DFT results

Within DFT-LDA, Pt8ZnMgAu2 (Cm) is found to have a mean density of states in a window of roughly ±0.4 eV centred on E_F of 0.714 states/eV per atom.